Calculated properties

compound & space group & functional & θD from elastic constants [K] \\
\hline
Zr3Se4 & C2/m & DFT-PBEsol & 272.2 \\
HgMgTe2 & Pmn21, no. 31 & DFT-r2SCAN & 158.4 \\
Ga2BAs2Sb & Imm2, no. 44 & PET-MAD-S 1.6 (machine-learned potential) & 377.5 \\
HfGaAlMgO6 & R3, no. 146 & MACE-MPA-0 (machine-learned potential) & 542.6 \\
InPd3NiGd & R3m, no. 160 & SevenNet-0 (machine-learned potential) & 218.7 \\
NiNbSi & Pnma, no. 62 & DFT-PBEsol & 525.1 \\
CoRhMo2 & Pmmm, no. 47 & DFT-PBEsol & 490.4 \\
Ag2Au3Ba3 & Cmcm, no. 63 & DFT-PBEsol & 155.3 \\
Rh4Ni & Immm & DFT-PBEsol & 495.8 \\
Ni4Pt4PdCo4 & I4/m, no. 87 & PET-OMat-S (machine-learned potential) & 350.9 \\
BiTl2LaSe4 & P2/m, no. 10 & DFT-r2SCAN & 177.7 \\
TiZrGe2O8 & I-4, no. 82 & DFT-HSE06 & 578.4 \\
CrKTe2 & R-3m, no. 166 & DFT-PBEsol & 224.8 \\
Y5LaAs6 & C2/m, no. 12 & PET-OMAD-S (machine-learned potential) & 303.2 \\
Pd3AsSe & C2/m, no. 12 & DFT-PBEsol & 206.6 \\
MgCdS2 & P-4m2 & DFT-HSE06 & 277.1 \\
Mg2SnSiAs4 & I-4 & DFT-HSE06 & 302.0 \\
GaInNa2Se4 & I-4, no. 82 & DFT-PBEsol & 153.1 \\
ZnCu2I4 & I-42m, no. 121 & DFT-PBEsol & 162.5 \\
NbVO5 & Pmn21 & PET-OMAD-S+D3(BJ) (machine-learned potential) & 384.0 \\
GaAg2Y3 & C2/m, no. 12 & DFT-PBEsol & 253.5 \\
SrCaHgAs2 & Cmc21 & DFT-PBEsol & 243.5 \\
Co2MoTi3Si2Ge & Pm, no. 6 & SevenNet-0 (machine-learned potential) & 348.5 \\
Ga4Cu2P2SeS3 & C2, no. 5 & DFT-HSE06 & 370.8 \\